DFT (LDA) predicts that Sc₂GeSb₂Te₇ (P-3m1) has a minimum optical phonon frequency ω_min at the Γ point (imaginary modes negative) of 15.66 cm-1.

hybrid DFT (HSE06) gives HfPtGe₂ (P4/nmm) (lattice parameters set to HfCoGe₂ values) a minimum optical phonon frequency ω_min at the Γ point (imaginary modes negative) of 77.20 cm-1.

DFT (PBEsol) gives Ge3Si2C (I-4m2) a minimum optical phonon frequency ω_min at the Γ point (imaginary modes negative) of 86.89 cm-1.

DFT (r2SCAN) gives LaGaSe2 (R-3m) a minimum optical phonon frequency ω_min at the Γ point (imaginary modes negative) of 31.29 cm-1.

GAM gives InAl₄P₄Sb (R3m) a minimum optical phonon frequency ω_min at the Γ point (imaginary modes negative) of 47.84 cm-1.

DFT (r2SCAN) gives Ba2Nb2O7 (C2/m) (-3% uniaxial strain along [010]) a minimum optical phonon frequency ω_min at the Γ point (imaginary modes negative) of 57.85 cm-1, an average high-frequency dielectric constant of 3.123 and a zero-frequency electronic refractive index (directional average) of 1.767.

GFN1-xTB (tight binding) gives CV2 (P-3m1) (+3.6% shear strain between [0001] and [1-100]) a minimum optical phonon frequency ω_min at the Γ point (imaginary modes negative) of 148.2 cm-1.

DFT (PBEsol) gives Sc₂AlN₃ (Pmmn) (remark: doubtful) a minimum optical phonon frequency ω_min at the Γ point (imaginary modes negative) of 110.4 cm-1.